Computed values

Within r²SCAN+D4, Tb2NCl2 in P-3m1 is found to have an E_form of -2.3 eV atom⁻¹.
the lead copper oxide PbCu2O2 in C2/c was studied in r²SCAN+U, where its E_form equals -0.9 eV atom⁻¹.